{"compound": "germanium(IV) selenide", "space_group": "Ibam, No. 72", "system": "(110) face, Se-terminated, with Se and 2 Ge beneath", "method": "r²SCAN+rVV10", "calculated gap at face [eV]": 1.15}
{"compound": "Fe(TeO3)F", "space_group": "P21/c, No. 14", "system": "(010) face, terminated by F (out of O2F), with a half-occupied layer of Fe, Te, O, O2F, 2 O (out of O2F) and O beneath", "method": "r²SCAN+U", "calculated gap at face [eV]": 2.43}
{"compound": "Ba5Ir2O10", "space_group": "C2221", "system": "(110) surface, ending in half a plane of Ba4O2 over O", "method": "r²SCAN", "calculated gap at face [eV]": 0.08}
{"compound": "orthorhombic Gd2TiO5", "system": "(101) face, O-terminated, with Ti beneath", "method": "r²SCAN", "calculated gap at face [eV]": 2.65}
{"compound": "mackinawite (ferrous sulfide)", "space_group": "P4/nmm, No. 129", "system": "(001) face, S-terminated, with 2 Fe beneath", "method": "r²SCAN+rVV10", "calculated gap at face [eV]": 0.55}
{"compound": "Bi3InO6", "space_group": "R-3, No. 148", "system": "(21-34) face, O-terminated, with O and Bi2O beneath", "method": "r²SCAN", "calculated gap at face [eV]": 2.47}
{"compound": "LaSeCl", "space_group": "Pnma, No. 62", "system": "(100) face, Se-terminated, with Cl beneath", "method": "r²SCAN+rVV10", "calculated gap at face [eV]": 1.34}
{"compound": "UP2S7", "space_group": "Fddd, No. 70", "system": "(113) face, terminated by a half-occupied layer of S, with S, a half-occupied layer of S and PS beneath", "method": "r²SCAN+rVV10", "calculated gap at face [eV]": 0.22}
{"compound": "BeSnAsP", "space_group": "Cc, No. 9", "system": "(010) face, As-terminated, with Sn beneath", "method": "r²SCAN", "calculated gap at face [eV]": 0.62}
{"compound": "Ag2MgF8", "space_group": "P21/c", "system": "(011) surface, ending in F over F (out of AgF), Ag (out of AgF), F and F", "method": "r²SCAN", "calculated gap at face [eV]": 0.65}
{"compound": "NbVO4", "space_group": "C2/m, No. 12", "system": "(001) face, terminated by 2 O, with V beneath", "method": "r²SCAN+U", "calculated gap at face [eV]": 1.48}
{"compound": "C22H24CuN4O4", "space_group": "P-1, No. 2", "system": "(11-1) face, terminated by O (out of CONH), with a half-occupied layer of C2O2H4, 2 C, CH3, CNH (out of CONH) and CH beneath", "method": "r²SCAN+rVV10", "calculated gap at face [eV]": 0.53}
{"compound": "Y2Mo4O15", "space_group": "P21/c, No. 14", "system": "(100) face, terminated by a half-occupied layer of O, with O and MoO beneath", "method": "r²SCAN", "calculated gap at face [eV]": 3.48}
{"compound": "Ba8Ni6N7", "space_group": "C2/c, No. 15", "system": "(11-1) face, terminated by Ni (out of BaNi), with a half-occupied layer of Ba, Ba (out of BaNi) and N beneath", "method": "r²SCAN", "calculated gap at face [eV]": 0.00}
{"compound": "La4O4Se3", "space_group": "Amm2, No. 38", "system": "(100) face, terminated by a half-occupied layer of LaOSe, with LaO beneath", "method": "r²SCAN", "calculated gap at face [eV]": 1.47}
{"compound": "NaBC4O8", "space_group": "Cmcm", "system": "(001) surface, ending in O over O and C", "method": "r²SCAN", "calculated gap at face [eV]": 3.80}